H2* + O* → OH* + H* on Mo(110) (10.7 O/nm² precoverage) (A = 1.12 nm²) was studied in r2SCAN+rVV10//rev-vdW-DF2 (remark: the same calculation in rev-vdW-DF2 missed its lab check on clean surfaces' barriers; the layer has a lower arrangement that the search missed; the layer rearranges into a higher form than its reference, and a lower one may exist), where its reaction barrier referenced to the separately adsorbed reactants equals 1.43 eV.

the reaction Si2H6* + I* → SiH3SiH2* + HI* on Si-terminated TaSi2(10-12) precovered with 6.5 I per nm² (A = 1.53 nm²) was studied in rev-vdW-DF2 (remark: this method missed its lab check on clean surfaces' barriers; the surface itself rearranges; an adsorbed state may be short-lived; the barrier may be too high, as the path starts above the reactants' lowest state; the layer rearranges into a higher form than its reference, and a lower one may exist; the search may have missed a lower arrangement of the layer; only an estimate, as no saddle converged), where its reaction barrier referenced to the separately adsorbed reactants equals 2.73 eV and its transition-state energy relative to the separately adsorbed products equals 1.93 eV.

Within r2SCAN+rVV10//rev-vdW-DF2, the reaction Al(N(CH3)2)3* + Ti(N(CH3)2)2Cl2* → Al(N(CH3)2)3Cl* + Ti(N(CH3)2)2Cl* on Al-terminated γ-TiAl(110) (remark: the same calculation in rev-vdW-DF2 missed its lab check; the slab's lower magnetic state isn't used) is found to have a reaction barrier referenced to the separately adsorbed reactants of 1.71 eV.

Within r2SCAN+rVV10//rev-vdW-DF2, the surface reaction between Al(CH3)2* and RuCl2(CO)3* giving Al(CH3)2Cl* and RuCl(CO)3* on ruthenium (0001) (remark: the same calculation in rev-vdW-DF2 missed its lab check; only an estimate, as no saddle converged) is found to have a reaction barrier referenced to the separately adsorbed reactants of 0.08 eV.

the formation of 2 OH* from H2O* and O* on the Ni(111) facet was studied in rev-vdW-DF2 (remark: this method missed its lab check; a lower minimum lies just before the saddle), where its reaction barrier referenced to the separately adsorbed reactants equals 0.35 eV.

the step in which adsorbed Ir(CH2CHCHCH2) and adsorbed O react to give adsorbed Ir(CH2CHCCH2) and adsorbed OH on Ir(111) was studied in RPBE//rev-vdW-DF2, where its reaction barrier referenced to the separately adsorbed reactants equals 1.98 eV.

Within r2SCAN+rVV10//rev-vdW-DF2, the surface step Al(C2H5)2* + TaCl5* → Al(C2H5)2Cl* + TaCl4* on the aluminum-terminated (110) face of Al3Ta (remark: the same calculation in rev-vdW-DF2 missed its lab check) is found to have a reaction barrier referenced to the separately adsorbed reactants of 0.07 eV.

Within r2SCAN+rVV10//rev-vdW-DF2, the reaction Rh(CH2CHCH2)2* + H* → Rh(CH2CHCH2)* + CH3CHCH2* on Rh(111) (remark: the same calculation in rev-vdW-DF2 missed its lab check; the saddle is only one stage's, and another may be higher; DFT didn't follow the whole path; the slab's lower magnetic state isn't used) is found to have a reaction barrier referenced to the separately adsorbed reactants of 0.99 eV.